reaction AlF2* → AlF* + F* on Al-terminated D023-ZrAl3(110) by rev-vdW-DF2 (remark: this method puts whole depositions too far uphill) → surface reaction energy ΔE, each adsorbate in its own cell 0.34 eV